Pt3ZnO6 in No. 65, +1.5% axial strain along [100] at fixed cross-section by r²SCAN (remark: doubtful) -> hole mass (harmonic mean over directions) 0.901 m_e
ordered Ga0.5Al0.5P0.875Sb0.125 in No. 6 by r²SCAN -> hole mass (harmonic mean over directions) 0.247 m_e
Y2AlBN4 in No. 6 by GGA-PBEsol -> hole mass (harmonic mean over directions) 1.517 m_e
Cs2PdF6 in Fm-3m by GGA-PBEsol (remark: doubtful) -> hole mass (harmonic mean over directions) 5.820 m_e